Simulation summary

| Compound | Space group | System | Functional | Result |
|---|---|---|---|---|
| tetragonal In3Rh | P42/mnm, #136 | +1.5% isotropic strain within the (110) plane | DFT (r2SCAN) | density of states within about 0.4 eV of the Fermi level 0.337 states/eV per atom; energy relative to the unstrained cell 4.806 meV/atom; mean in-plane stress, positive in tension 2.232 GPa |
| SnGeSe2 | C2/m | +2% uniaxial strain along [0001], other dimensions held | B1WC | calculated smallest direct gap 0.563 eV |